[r2SCAN+rVV10] hydrogenated amorphous silicon carbonitride (a-SiCN:H, 39 at.% H, Si₃₆N₂₂C₂₈H₅₄ cell), reaction Si-C + NH3 → Si-NH2 + H-C of one molecule with one Si-C bond, after the molecule has cleaved one typical 1.85 Å bond between the attacked Si center with 1 N and 3 C ligands and a leaving C connected to 1 H and 3 Si at 104, 111 and 116 degrees to that bond (remark: the glass is a bond-switching model; other bonds change too): distance of the departing carbon atom from the attacked silicon atom = 2.75 Å, Si–N_mol distance at the attacked Si = 1.81 Å, internuclear distance r from the transferred H to the N of the attacking molecule = 2.55 Å, d(C_leaving–H_transferred) = 1.09 Å